compound; system; method; remark; ¹⁷O NMR quadrupolar coupling parameter C_Q [MHz]; ηQ
a-InGaZnO₄ (cooling rate 270 K/ps); "O atom (bonded to 2 Ga and 1 Zn; 2.48 Å from the defect) at interstitial H (charge -1; as H on metal; nearest metals Ga at 1.7 Å, In at 2.3 Å, Ga at 2.5 Å, Ga at 2.6 Å and Zn at 3.1 Å)"; r2SCAN meta-GGA; "such values missed their lab check; a learned potential made the glass; usually not the lowest form at this charge"; 4.93; 0.33